r2SCAN+rVV10 predicts that the band of the antisymmetric deformation of CH3 bonded to Si (4 modes per cell) at the reacting site after the step O-H* + SiMe2(NMe2)2 → O-SiMe2(NMe2)* + HNMe2 on (101)-oriented alpha-cristobalite SiO₂ with 4.9 Q3 Si-OH surface sites per nm² (in-plane cell area of 1.6 nm²) (remark: such values missed their lab check in r2SCAN+rVV10; the product may have lower forms) has a harmonic wavenumber of the band's lowest mode of 1437 cm-1 and a harmonic wavenumber of the band's highest mode of 1449 cm-1. r2SCAN+rVV10 predicts that the band of the antisymmetric deformation of SiH3 bonded to Si (2 modes per cell) at the reacting site after the step Si2H6(g) → Si2H5* + H* (at the two atoms of one dimer (bare Si and bare Si)) on otherwise H-covered Si(001)-2×1 (2.4 nm² cell) (remark: the product may have lower forms) has a harmonic wavenumber of the band's lowest mode of 934 cm-1, a harmonic wavenumber of the band's highest mode of 942 cm-1, a harmonic wavenumber (as seen by a field normal to the surface) of 940 cm-1 and a harmonic wavenumber (as seen by a field parallel to the surface) of 934 cm-1.